Q: What does OFR2 give for a neutral hydrogen interstitial (H_i) in Th3P4-type Th3Sb4 (supercell size: 28 atoms, chemical potential limit: Sb-rich) (remark: doubtful)?
A: The formation energy E_f is 0.55 eV.

Q: What does r2SCAN+SOC give for a (100)-oriented surface of Sr-Ca-Zn compound SrCa5Zn6 (Cmmm) (7.8 Å thin film)?
A: The calculated bandgap is 0.00 eV.

Q: What does MACE-MPA-0 (machine-learned potential) give for the (11-20) surface of Y2Cu2GeSn (P3m1) (8.7 Å film)?
A: The surface energy γ is 1.23 J/m2.

Task: estimate the LDA result for the (100) surface of BaIn2Te4 (I422) (8.5 Å film) (remark: doubtful: it includes the strain energy of another functional's geometry).
Answer: surface energy γ 0.28 J/m2

Q: What does PET-OMat-S (machine-learned potential) give for a (001)-oriented surface of Y2Ge3 (yttrium germanide) (Immm) (12.5 Å thin film)?
A: The surface energy γ is 1.42 J/m2.

Task: estimate the HSE result for Pt6AgIn (P4/mmm).
Answer: density of states N(E) averaged over approximately E_F ± 0.4 eV 0.652 states/eV per atom

Q: What does MS0 give for a (001)-oriented surface of Ir-Ni compound Ir8Ni3 (C2/m) (9.3 Å thin film)?
A: The calculated bandgap is 0.00 eV.

Task: estimate the TM result for a (10-11)-oriented surface of Co-Pd-Ni compound Co2PdNi2 (R-3m) (8.8 Å thin film).
Answer: calculated bandgap 0.00 eV

Task: estimate the TASK result for K3InF4 (potassium indium fluoride) (R3m).
Answer: calculated bandgap 5.09 eV

Task: estimate the MACE-MPA-0 (machine-learned potential) result for the Ni-Cu compound Ni8Cu3 (C2/m) (remark: without LO-TO splitting).
Answer: highest optical phonon frequency at Γ 256 1/cm

Q: What does r²SCAN give for Co substituting for Fe (14-fold site) in Fe4Al3B2 (P4/mmm) (1 in 16)?
A: The unit-cell parameter a is 8.017 Å, the c lattice constant is 2.763 Å, the mean distance between the dopant and its 2 nearest neighbours is 2.004 Å and the relative variation of the volume per atom is -0.138 %.

Q: What does HISS give for the (10-10) surface of Ti2Ni3Cu3 (R32) (7.8 Å film)?
A: The calculated bandgap is 0.00 eV.

Q: What does GGA-PBEsol give for a neutral Al vacancy (site 2 of 2) in GaAl6P7 (R3) (28-atom cell) (remark: doubtful: the moment doesn't fit the electron count, so bands are partly filled on this k-mesh)?
A: The net magnetic moment of the simulation cell (spin only) is 1.669 Bohr magnetons and the largest local magnetic moment (spin contribution) is 0.212 Bohr magnetons.

Q: What does GGA-PBEsol give for a manganese atom occupying a palladium lattice site (Mn_Pd) (next to 8 Pd and 3 Te) in Pd8GaTe2 (palladium gallium telluride) (P-1) (1 of 24 replaced)?
A: The density of states N(E) averaged over approximately E_F ± 0.4 eV is 0.426 states/eV per atom, the electron spin polarization in an energy window around E_F is -3.42 %, the net magnetic moment of the simulation cell (spin only) is 4.37 Bohr magnetons and the largest local magnetic moment (spin contribution) is 4.000 Bohr magnetons.

Task: estimate the GGA-PBEsol result for a neutral hydrogen interstitial (H_i) in Hf3P (hafnium phosphide) (Cmcm) (24 atoms/cell).
Answer: density of states N(E) averaged over approximately E_F ± 0.4 eV 0.649 states/eV per atom

Q: What does GGA-PBEsol give for a (001)-oriented surface of SrYAgSe3 (strontium yttrium silver selenide) (P2_1/m) (8.9 Å thin film)?
A: The surface energy γ is 0.41 J/m2.